Calculated properties

Compound; Space group; Theory; ρ_calc [g/cm^3]; Energy relative to competing phases [meV/atom]; Cohesion energy [eV atom⁻¹]; N(E_F) [per eV per atom]
SrY3Te4 (strontium yttrium telluride); I4/mmm; r²SCAN+rVV10; 5.88; 70; 4.73; 0.48